Calculated properties

Crystal & Case & Functional & Remark & Electric quadrupole coupling constant C_Q of the O-17 nucleus [MHz] \\
\hline
amorphous InGaZnO4 (cooled at 3 K/ps) & O atom (bonded to 1 In and 2 Ga; 3.05 Å from the defect) at an O vacancy holding one H (charge -1; as H on metal; the missing O was bonded to 1 In, 1 Ga and 1 Zn; nearest metals In at 1.7 Å, Ga at 1.8 Å, Zn at 2.1 Å, Zn at 2.8 Å and Ga at 3.1 Å) & LAK on r²SCAN geometries & such values missed their lab check; a learned potential made the glass; metals trap two of the electrons, and in HSE06 such forms are almost never as stable as charge +1 & 4.60 \\